Computed values

CoPd (Cmmm)
functional: GGA-PBE
electronic DOS in a window of about ±0.2 eV centered on the Fermi energy: 0.963 states/eV per atom
DOS spin polarization near E_F: -74.61 %
maximum spin magnetic moment on a single atom: 1.978 μ_B
experiment: CoPd (phase not stated): ordered moment = 2 μB (for Co, neutron diffraction)